## CuSbSe (No. 198)
r2SCAN results
reflectance (450 nm): 57 %
reflectance (550 nm): 49 %
reflectance (633 nm): 51 %
reflectance (650 nm): 53 %

## MnPt<sub>5</sub>Zn<sub>6</sub> (No. 65)
r2SCAN results
volume: 14.2 Å³/atom

## BaAcAg<sub>4</sub> (No. 191)
r2SCAN results
mean Bader basin volume (Ba): 30.0 Å³
mean Bader basin volume (Ac): 27.1 Å³
mean Bader basin volume (Ag): 28.6 Å³

## AgAuZn<sub>14</sub> (No. 38)
r2SCAN results
absorption of a small sphere in water (400 to 700 nm): 5.0 μm²/μm³
absorption of a small sphere in water (700 to 1350 nm): 2.0 μm²/μm³

## PrGdV<sub>2</sub>O<sub>8</sub> (No. 119)
r2SCAN results
effective density of valence states at 300 K: 5.2e+20 per cm³
distance to the next valence band of its spin: 0.00 eV
distance to the valence top of the other spin: 0.01 eV

## ZnGa<sub>8</sub> (No. 139)
r2SCAN results
interband ε2 (0.5 eV): 128
interband ε2 (0.75 eV): 49
interband ε2 (1 eV): 24
interband ε2 (1.25 eV): 16
interband ε2 (1.5 eV): 13
interband ε2 (2 eV): 13

## NaMn<sub>2</sub>Cr<sub>3</sub>S<sub>8</sub> (No. 160)
r2SCAN results
magnetisation: 0.31 T

## PbInCrCl<sub>6</sub> (No. 149)
r2SCAN+U+rVV10 results
mean electron mass: 3.30 m_e

## Ca<sub>2</sub>TaN<sub>3</sub> (No. 64)
r2SCAN results
energy above hull: 108 meV/atom
cohesive energy: 5.79 eV/atom
density: 5.37 g/cm³
formation energy with spin-orbit coupling: -1.371 eV/atom

## La<sub>2</sub>Ir<sub>4</sub>ZnSi<sub>3</sub> (No. 115)
r2SCAN results
colour CIELAB (L*): 77
colour CIELAB (a*): -2
colour CIELAB (b*): 5
colour CIELAB (C*): 6

## Mg<sub>5</sub>NiPd<sub>2</sub>In<sub>2</sub> (No. 127)
r2SCAN results
electrons per atom (filled shells, In 5p): 2.7
band centre from the Fermi level (filled shells, In 5p): -2.97 eV

## GaOF (No. 70)
r2SCAN results
mean electron mass: 0.30 m_e

## LaYSbO<sub>2</sub> (No. 107)
r2SCAN results
states at Fermi level with spin-orbit coupling: 0.15 per eV per atom

## Sr<sub>2</sub>Pt<sub>4</sub>Zn<sub>3</sub>Sn (No. 115)
r2SCAN results
permittivity at 633 nm (ε1): -8.7
permittivity at 633 nm (ε2): 15

## Li<sub>2</sub>MnP<sub>4</sub>O<sub>12</sub> (No. 62)
r2SCAN+U results
nearest neighbours (P–O): 1.47 Å
nearest neighbours (Li–O): 1.99 Å
nearest neighbours (Mn–O): 2.08 Å

## RbMnPO<sub>4</sub> (No. 4)
r2SCAN+U results
energy above hull: 0.0 meV/atom
density: 3.49 g/cm³